| Compound | Symmetry | Functional | λ at the reflectance dip [nm] | Reflectance at the dip [%] |
|---|---|---|---|---|
| YZrSi2 | Amm2 | r2SCAN | 560 | 43 |